Computed values

- TaN (Fm-3m, No. 225), unsupported Ø 0.42 nm nanowire with [111] axial orientation, made, wire stoichiometry Ta5N5, 10 atoms in the 1D unit cell, temperature 300 K, axial current flow: RPBE on rescaled r²SCAN geometries (remark: not checked against measurements; gapped, so only thermal carriers conduct and the value is very unsure) ballistic conductance 0.0002 G₀, ballistic conductance per cross-sectional area 0.0001 ×10¹⁵ S/m², ratio to the bulk's ballistic conductance per area 0.0001, ratio to the bulk's conductivity (at the same constant relaxation time) 0.000